Calculated properties

formula & space group & case & method & result \\
\hline
Ti4TaC2N3 & R3m & - & LDA & electronic DOS in a window of about ±0.2 eV centered on the Fermi energy 0.359 states/eV per atom \\
PtNiGe$_2$ & Pmc2$_1$, orthorhombic & -2.4% isotropic strain within the (001) plane & PBE & electronic DOS in a window of about ±0.2 eV centered on the Fermi energy 0.280 states/eV per atom; strain-induced change in total energy 9.408 meV atom⁻¹; ⟨σ$_∥$⟩ (tension positive) -4.025 GPa \\